First-principles data

Crystal, Space group, System, Functional, Theoretical band gap [eV]
AlAs, -, "(110) film, about 8 Å thick, with N for the outermost As", GGA-PBEsol, 0.00
trigonal SnSi₅ (11-20), No. 156, "hydrogen-terminated film, 8.0 Å thick", HSE06@PBE, 1.80